Calculated properties

Within HSE06 + one-dimensional multiphonon theory, Sc_Si–v_C in 4H-SiC (hexagonal C site plus cubic (k) Si site, M(q = +1) = 0 μ_B, M(q = 0) = 1 μ_B) (remark: from an extrapolated curve; other routes probably dominate; such values missed their lab check badly, and real capture can be far faster) is found to have a direct multiphonon capture cross-section at 300 K (electron capture at charge +1) of 1.3e-18 cm², a direct multiphonon capture cross-section at 150 K (electron capture at charge +1) of 8e-19 cm², a direct multiphonon capture cross-section at 450 K (electron capture at charge +1) of 3.3e-18 cm², a direct multiphonon capture coefficient at 300 K (electron capture at charge +1) of 2.5e-11 cm³/s and an activation energy of the capture cross-section near 300 K (electron capture at charge +1) of 0.04 eV.

H_i–O_i in monoclinic Ga2O3 (total spin moment of 1 μB in the +2 charge state and 0 μB in the +1 charge state) was studied in HISS + one-dimensional multiphonon theory with HSE06 coupling (remark: the pair isn't bound at some charges; the host also self-traps holes; other routes probably dominate; the repulsion is overstated; such values missed their lab check badly, and real capture can be far faster), where its direct multiphonon capture cross-section at 300 K (hole capture at charge +1) equals 4.7e-22 cm².